Computed values

Calculations on a surface Pt atom (bonded to H and 9 Pt; level with the adsorbate-free surface's top heavy atom; one of 2 alike) beside reacted SiHMe3 (split into C3H9Si (on Pt) and H (on Pt)) on bare Pt(111) surface (0.94 nm⁻² coverage) with r2SCAN ΔSCF on r2SCAN+rVV10 geometries (remark: its lab check passed, but had no case like this; other products may be lower) yield a Pt 4f7/2 BE (vs. E_F, one-point calibration to experiment) of 70.89 eV, a Pt 4f7/2 core-level shift with respect to the substrate line of -0.17 eV, an initial-state contribution to the substrate-referenced platinum 4f7/2 binding-energy shift of -0.40 eV and a core-hole screening contribution to the Pt 4f7/2 BE shift relative to the substrate signal of 0.23 eV.